Task: estimate the r²SCAN result for Si self-diffusion along the Σ19 (331)[1-10] symmetric tilt grain boundary in diamond-cubic Si (Q = 0) (remark: not checked against measurements; not relaxed in its magnetic state).
Answer: change in diffusion activation energy from bulk to boundary (direction of lowest activation energy) -1.21 eV

Q: What does PBEsol give for Mg diffusing along the (10-12)[1-210] STGB of hcp Ru (remark: the same calculation in r2SCAN missed its lab check; may depend on the cell's width)?
A: The change in diffusion activation energy from bulk to boundary (direction of lowest activation energy) is -1.26 eV and the activation energy in the easiest direction minus the bulk value, plus the segregation energy is -1.88 eV.